{"compound": "FeO", "space_group": "C2/c, #15", "lab value": "FeO (NaCl type, Fm-3m): static permittivity 14.2", "method": "r2SCAN+U and HSE06", "static dielectric constant κ": 15.4}
{"compound": "CaInBr3", "space_group": "Cmcm", "method": "r2SCAN and r2SCAN+rVV10", "static dielectric constant κ": 18.1}
{"compound": "YbBi2O4Br", "space_group": "P4/mmm, #123", "method": "r2SCAN and PBEsol+U", "static dielectric constant κ": 22.3}
{"compound": "K3MnH5", "space_group": "I4/mcm, #140", "method": "r2SCAN and HSE06", "static dielectric constant κ": 8.4}